Computed values

CdMnV₂O₇ (#5) was studied in HSE06, where its theoretical energy band gap equals 2.93 eV.